PBEsol gives Na$_4$ZnAs$_2$ (space group R$\bar{3}$m) a cell volume per atom of 26.5 A^3/atom.
r2SCAN gives Ti$_4$Pd$_3$PtGe$_4$ (space group P$\bar{4}$3m) (remark: doubtful) a static dielectric constant ε$_0$ of 24.3.
PBEsol gives TiAu$_4$ (space group I4/m) (uniaxial strain ε = +1.5% along [100]) a DOS near E$_F$ (about ±0.2 eV) of 0.643 states/eV per atom, a total energy per atom referenced to zero strain of 1.039 meV atom⁻¹ and a uniaxial stress (tension positive) of 1.454 GPa.
BEEF-vdW gives VMo$_2$ (space group I4/mmm) a cell volume per atom of 15.0 A^3/atom.
HISS predicts that Ca$_2$Pd$_2$Mg (space group Immm) has a cell volume per atom of 23.2 A^3/atom.
HSE06 predicts that Ca2AgSn (space group Fm-3m) has a DOS near E$_F$ (about ±0.2 eV) of 0.358 states/eV per atom and a mean Fermi velocity ⟨v$_F$⟩ of 6.699 10⁵ m/s.
PET-OMAD-S (machine-learned potential) predicts that ScAg$_5$ (space group P$\bar{6}$2m) has a cell volume per atom of 17.2 A^3/atom.
PBEsol gives K$_3$BiSe$_4$ (space group Cmmm) a bulk modulus B of 23 GPa.
PBEsol gives Y$_2$Pt$_3$PdZn$_2$ (space group P3m1) a resistivity ρ at 300 K of 15.3 μΩ·cm.
LAK predicts that Ba$_3$OS$_2$ (space group P$\bar{3}$m1) (uniaxial strain ε = +0.8% along [1$\bar{1}$00]) has a cell volume per atom of 29.6 A^3/atom.
PBEsol gives KLiCdO$_2$ (space group C2/m) a bulk modulus B of 53 GPa.
r2SCAN+D3(BJ)-ATM predicts that Sc$_2$ZnGeO$_6$ (space group R3) (applied [11$\bar{2}$0]–[1$\bar{1}$00] shear of +1.8%) has an orientationally averaged electronic relative permittivity ε$_r$,∞ of 4.279 and an isotropically averaged refractive index n(λ → ∞) of 2.069.